DFT results

amorphous InGaZnO4 of low density (4.75 g/cm³), In atom (bonded to 5 O at 2.10 to 2.14 Å), defect-free, quenched sample 2; r²SCAN with semicore states (remark: such values missed their lab check, which had only other elements; a learned potential made the glass); ¹¹⁵In C_Q 192 MHz
aqueous cleavage of the Si-N bond of Si(OPO(OH)2)(OH)2-NHSiH3 (a cluster model of nitride in phosphoric acid) by H3PO4, microsolvated by 3 extra waters, 1 mol/L etchant, associative route; ωB97M-V/SMD//B3LYP-D4 (remark: this method missed its lab check; the change with temperature is unreliable; ωB97M-V's Si-N barriers are far below those from measured etch rates); Gibbs energy of activation at 80 °C taken as the largest increase from the reactants or any preceding minimum 33.6 kJ/mol; per-bond log10 TST rate (rate in s⁻¹) for 1 M etchant at T = 80 °C 7.9; Gibbs energy of activation at 160 °C taken as the largest increase from the reactants or any preceding minimum 40.0 kJ/mol; per-bond log10 TST rate (rate in s⁻¹) for 1 M etchant at T = 160 °C 8.1